Calculated properties

Ta2O5 [Pmmn] by rev-vdW-DF2 => mean electron mass 0.47 electron masses
spinel ZnIn2O4 [Fd-3m], +2% uniaxial strain along [111], other dimensions held by PBE => mean electron mass 0.16 electron masses
β-tridymite SiO2, -1% (11-20) biaxial strain by PBE+D4 => mean electron mass 0.58 electron masses [experiment: SiO2 (amorphous): electron mass = 0.5 m_e (film, tunnelling effective mass, thermally grown thin oxide, Fowler-Nordheim tunnelling)]
GeTiO4 [Cmmm], on the lattice of GeSiO4 by PW91 => mean electron mass 0.70 electron masses